Simulation summary

1. CuYBC in P4/nmm, #129, cobalt substitutional on copper (CoCu), 1 out of 8: MACE-MPA-0 (machine-learned potential) substitution energy -0.71 eV
2. chalcopyrite MgSiP2 in I-42d, #122, nickel substitutional on silicon (NiSi), 1 out of 16: AM05+U net spin moment of the cell 1.997 μB, largest spin moment on one atom 0.901 μB
3. CsCl2 in C2/m: PBEsol energy of formation -1.45 eV/atom
4. HgNO3I in Pnma, #62, two-dimensional structure, 1 monolayer: r2SCAN+D3(BJ) electron affinity 3.97 eV
5. α-NiMoO4 in C2/m, W substituting for Mo (site 1 of 2), 1 in 4: LMBJ net spin moment of the cell 8 μB, largest spin moment on one atom 1.825 μB
6. Y2BaS3 in P-3m1, #164: MACE-MPA-0 (machine-learned potential) volume 24.7 Å³/atom
7. VZrSe4 in P2_1, #4: HSE06 density of states within about 0.4 eV of the Fermi level 0.147 states/eV per atom, spin polarisation near the Fermi level 62.97 %, largest spin moment on one atom 1.680 μB
8. Pd5LaCaP2 in P4/mmm, #123, strontium substitutional on lanthanum (SrLa), 1 out of 4: HSE06 substitution energy 1.06 eV
9. RhAs3 in Im-3, #204, ruthenium substitutional on rhodium (RuRh), 1 out of 8: LDA calculated gap between filled and empty levels 0.000 eV
10. FeNaK3Cl6 in R-3c, #167, cesium substitutional on potassium (CsK), 1 out of 12: HSE06 (remark: doubtful: the cells may differ in a second way, such as a distortion that only some of them made, so their differences needn't come from the stated change) calculated widest gap near the Fermi level 3.879 eV, calculated gap between filled and empty levels 3.879 eV
11. Sc8Se3S4 in C2/m, #12: OFR2 density of states within about 0.4 eV of the Fermi level 0.535 states/eV per atom
12. La3MnGaS7 in P63, Se substituting for S (site 1 of 3), 1 in 14: r2SCAN+rVV10 (remark: not the ground state) net spin moment of the cell 10 μB, largest spin moment on one atom 4.407 μB